Simulation summary

Task: estimate the PBE result for PbGe7 (space group Amm2, orthorhombic).
Answer: mass density 5.657 g/cm³, average nearest-neighbor distance ⟨d_NN⟩ 2.536 angstrom, a-axis lattice constant 4.186 angstrom, cell parameter along the b axis 8.385 angstrom, cell parameter along the c axis 11.97 angstrom and average distance from the Pb site to its 4 nearest neighbors 2.696 angstrom

Task: estimate the LAK result for HfZr3N4 (space group C2/m, monoclinic) (+2.4% uniaxial deformation along [010]).
Answer: density of electronic states g(E) within roughly 0.2 eV on either side of the Fermi level 0.309 states/eV per atom

Task: estimate the PBE result for L10 PtZn (pressurized to 3 GPa).
Answer: volumetric strain -1.641 %

Q: What does PET-MAD-S 1.6 (machine-learned potential) give for YP (yttrium phosphide) (space group Fm-3m, cubic)?
A: The G_H is 59.78 GPa, the VRH Young's modulus is 143.9 GPa, the C11 is 201.6 GPa, the C12 is 20.76 GPa, the C44 is 45.05 GPa and the Poisson's ratio ν_H in the Hill approximation is 0.204.

Task: estimate the PET-OMAD-S (machine-learned potential) result for Hf2Zr (space group P-3m1) (at 1 GPa).
Answer: average volume per atom 22 Å3/atom

Q: What does PBE give for NiCuAl2 (space group P4/mmm, tetragonal) ((110) plane strained biaxially by -4.5%)?
A: The average volume per atom is 12 Å3/atom.

Task: estimate the PBE result for GeSi3 (space group R3m, rhombohedral) (pressurized to 1 GPa).
Answer: average volume per atom 21 Å3/atom

Q: What does PET-OMat-S (machine-learned potential) give for NiAs-type magnesium selenide (space group P6_3/mmc, hexagonal)?
A: The average volume per atom is 21 Å3/atom.

Task: estimate the PBEsol result for tetragonal YOCl (space group P4/nmm) (-1.5% biaxial strain in the (001) plane) (remark: doubtful).
Answer: directional harmonic mean hole mass ⟨1/m_h*⟩⁻¹ 0.943 m_e

Task: estimate the r2SCAN result for Li2TaNbO6 (space group R3).
Answer: directional harmonic mean hole mass ⟨1/m_h*⟩⁻¹ 1.865 m_e

Task: estimate the PBE+D3(BJ) result for HfSnSe4 (space group P-3m1, trigonal).
Answer: mass density 6.772 g/cm³, average nearest-neighbor distance ⟨d_NN⟩ 2.696 angstrom, a-axis lattice constant 3.773 angstrom, cell parameter along the c axis 12.19 angstrom and average distance from the Hf site to its 6 nearest neighbors 2.682 angstrom

Q: What does optB88-vdW give for ZrSeTe (space group P6_3mc, hexagonal)?
A: The ΔH_f is -1.1 eV/atom.

Task: estimate the PBEsol result for CaLa2SnO6 (space group P2_1/c, monoclinic).
Answer: average volume per atom 14 Å3/atom

Q: What does PBE give for LiTaO3 (lithium tantalate) (space group Cmcm, orthorhombic)?
A: The ΔE relative to R3c is 159.0 meV atom⁻¹.

Task: estimate the GLLB-SC result for natrite (sodium carbonate) ((010) plane strained biaxially by +3%).
Answer: electron effective mass m* 0.68 m_e

Q: What does PBE+U give for Cd3CoC4O12 (space group R-3)?
A: The a-axis lattice constant is 4.929 angstrom and the cell parameter along the c axis is 32.56 angstrom.